First-principles data

r2SCAN predicts that a (001) thin film of NbIr (~10 Å thick) (remark: doubtful) has a vacuum work function of 3.99 eV. r2SCAN+D3(BJ) gives a sheet of Hf2ZrTaS8 (space group C2/m) (2 layers) a calculated electronic band gap of 0.00 eV. LDA gives a (001) thin film of Sc3BiTe2 (thickness t ≈ 12 Å (ordered-cell indices)) a D(E) averaged from about 0.2 eV below to about 0.2 eV above EF of 0.801 states/eV per atom. HSE06 predicts that gallium replacing silicon in Sc2AlSi2 (space group C2/m) (substitution level 1/12) has a substitution energy E_sub of 0.52 eV.